Calculations on an individual manganese atom adsorbed on the (111) surface of rhodium under an equibiaxial compressive strain of 3% with r²SCAN+rVV10 (remark: not checked against measurements; the slab's magnetism may be an artefact) yield a hopping diffusion barrier in the easiest direction of 0.095 eV.
With r²SCAN+rVV10, we obtain for the reaction Si-O + H2 → Si-H + H-O of one molecule with one Si-O bond in amorphous Si₄₀O₇₀ (SiOₓ, x = 1.75) (a single 1.63 Å bond, picked for its low product energy, between the attacked Si (bound to 4 O) and the leaving O (bound to 2 Si, bond angle 139°)) (remark: the glass is a bond-switching model) a zero-point correction to the energy of the molecule beside the bond before it reacts (relative to the free gas and the empty glass) of 0.04 eV, a zero-point correction to the transition-state energy (relative to the free gas and the empty glass) of 0.12 eV and a zero-point correction to the reaction energy (from the free gas and the empty glass) of 0.24 eV.
With DFT-r2SCAN, we obtain for a Ga atom (bonded to 4 O; to 5 O without the defect; 3.00 Å from the defect) at interstitial H (charge -1; as H on metal; nearest metals Ga at 1.7 Å, In at 1.9 Å, Ga at 2.8 Å, Ga at 3.0 Å and Ga at 3.0 Å) in amorphous mixed oxide of indium, gallium and zinc in the atomic proportions 2:3:1 (remark: not checked against measurements; a learned potential made the glass; usually not the lowest form at this charge; without the cell's charged background, about 0.2 eV higher per unit of positive charge; with the core hole its sign may differ) an initial-state Ga 1s binding-energy shift (relative to its element's mean in the defect-free film) of 0.22 eV and an initial-state Ga 1s binding-energy shift (relative to the same atom without the defect) of -0.06 eV.
Calculations on a Zn atom (bonded to 5 O; 3.88 Å from the defect) at an O vacancy with one H 2.8 Å away (charge -1; as H on metal; the missing O was bonded to 3 Ga; the metals nearest to the vacant site are Ga at 1.5 Å, Ga at 1.6 Å, Ga at 2.5 Å, Zn at 3.3 Å and Zn at 3.7 Å) in amorphous Ga-Zn oxide (Ga:Zn = 1:2) with LAK on r²SCAN geometries (remark: such values missed their lab check; a learned potential made the glass; metals trap two of the electrons, and in HSE06 such forms are almost never as stable as charge +1) yield a quadrupole coupling C_Q of ⁶⁷Zn of 34.5 MHz.
With RPBE + harmonic transition-state theory on rescaled r²SCAN geometries and vibrations, we obtain for diffusion of interstitial Cl in Ti₂AlN (P6₃/mmc, no. 194) (in the (001) plane, along the fastest axis) (remark: not checked against measurements; one saddle of the network is mostly a move of host atoms, with an assumed prefactor; most of the impurity would be trapped at vacancies, so a measured diffusivity would be lower) a log10 of the diffusivity in m²/s (100 °C) of -24.2, a log10 of the diffusivity in m²/s (400 °C) of -16.2, a log10 of the diffusivity in m²/s (800 °C) of -12.4, an activation energy of diffusion (Arrhenius slope at 400 °C) of 1.34 eV and a log10 of the diffusion prefactor D0 in m²/s (400 °C) of -6.2.
Calculations on W replacing Cu at the coincidence-site interface joining the Al-terminated (001) face of θ-CuAl₂ to the (001) face of TiN (areal solute density 1/0.72 nm⁻², commensurate 1:4 surface cells, θ = 0°, ε(TiN) = 0.3%, 0.3%) with DFT-r2SCAN (remark: not checked against measurements; an idealized interface, with no sites tried inside the TiN; may depend strongly on the coverage) yield a free-surface segregation energy from a substitutional site in bulk CuAl2 (negative if bound) (solute on the TiN fracture surface) of 4.34 eV.
Calculations on a bilayer of GaSe-type Ga2SeTe (Te-Ga-Ga-Se from the bottom) on ZrSe2 midway between AbC AccA and AbC BaaB stacking (site order bottom to top, uppercase = anion, coherently strained layers) with r²SCAN+rVV10 (remark: not checked against measurements; rough, as the gap is nearly or fully closed) yield an energy relative to AbC AccA stacking of 23.86 meV per unit cell, an interlayer spacing between the facing atomic planes of 3.463 Å and an electrostatic potential step (vacuum above minus below) of -235.4 mV.
Calculations on the reaction Ru(C2H5)Cp(CO)2* → Ru(cyclo[CCHCHCHCH])(C2H5)(CO)2* + H* on Ru(0001) precovered with 7.5 NH per nm² (slab cell with a surface area of 1.59 nm²) with rev-vdW-DF2 (remark: the layer has a lower arrangement that the search missed) yield a C-H distance in the transition state (breaking bond) of 1.60 Å, a magnitude of the transition state's imaginary frequency (rigid slab) of 551 cm-1, a net Bader charge on the adsorbate in the transition state of -1.24 e and a zero-point correction to the forward barrier of -0.16 eV.
Calculations on a 5-atom Co cluster on monolayer MoTe2 (lowest form found, unreacted with the surface) with r²SCAN+rVV10 (remark: this method missed its lab check; an atom lies within the surface; includes the cost of raising sunken adatoms to the surface; rests on an intact structure that is metastable against reacting with the surface) yield a binding energy per atom against isolated adatoms (positive if bound) of -0.54 eV.
Calculations on the gas-phase dissociative electron attachment e⁻ + SbCl3(SMe2) → SbCl2(SMe2)⁻ (as loosely held pieces) + Cl with PBE0-D3(BJ)//ωB97X-D3(BJ) (remark: not checked against measurements; a ground state's spin is unsure) yield a thermochemical threshold energy at 0 K of 1.67 eV.
Calculations on NH₂(ads) on Mo(110) with an initial acetylacetonate coverage of 1.7 per nm² (1.75 nm² cell, acac: acetylacetonate) with rev-vdW-DF2 (remark: this method missed its lab check on clean surfaces; the search may have missed a lower arrangement of the layer; the clean surface's cell may differ in width) yield a change in adsorption energy from the clean surface (positive if weaker) of 0.02 eV.
Calculations on vacancy-assisted diffusion of substitutional Co on Ta sites in elemental tantalum (Im3̄m, no. 229) (path: the lowest for long-range travel) with DFT-PBEsol (remark: this method missed its lab check) yield a lowest principal value of the saddle's elastic dipole less the ground state's orientation average (positive if it expands the crystal) of 2.4 eV, a middle principal value of the saddle's elastic dipole less the ground state's orientation average (positive if it expands the crystal) of 2.4 eV and a highest principal value of the saddle's elastic dipole less the ground state's orientation average (positive if it expands the crystal) of 5.1 eV.
Calculations on interstitial Mo in amorphous CaMgSi₂O₆ (q = +3, mean over supercells) with PBEsol on r²SCAN geometries (remark: not checked against measurements; a learned potential made the glass; a lower path may be missing) yield a barrier to migrate 10 Å from its lowest site of 3.99 eV.
With RPBE on r²SCAN geometries, we obtain for In_W in a-Ru₄₆W₂₈N₂₆ (mean value over the sites sampled) (remark: not checked against measurements; a learned potential made the glass; only 2 sites gave a value) a substitution energy (against bulk In and bulk W) of 1.48 eV.
With DFT-r2SCAN, we obtain for an In atom (bonded to 6 O at 2.09 to 2.39 Å) in amorphous InGaO_x (In/Ga = 1/2) (quenched sample no. 4, free of defects) (remark: such values missed their lab check, which had only other elements; a learned potential made the glass) a quadrupole coupling C_Q of ¹¹⁵In of 226 MHz and a field-gradient asymmetry η of 0.54.
Calculations on HF₂⁻-mediated Hf–O bond cleavage in Hf(OH)₃–OY(OH)₂(H₂O) in water, a cluster model of doped or mixed HfO₂ (explicit solvation by 3 further H2O, 1 mol dm⁻³ etchant, mechanism in which the metal first coordinates the new ligand) with ωB97M-V/SMD//B3LYP-D4 (remark: this method missed its lab check; the change with temperature is unreliable; the metal has fewer neighbors than in many solids, so may react far more easily than its film; the metal may hold too few waters; ωB97M-V's barriers on metals are below measured ones; forms with a further bridge, which can be much lower, were left out) yield a Gibbs energy barrier at 80 °C (largest rise from the reactants or any minimum reached first) of 70.9 kJ/mol and a log10 of the Eyring rate per bond in s⁻¹ (80 °C, 1 mol/L of etchant) of 2.4.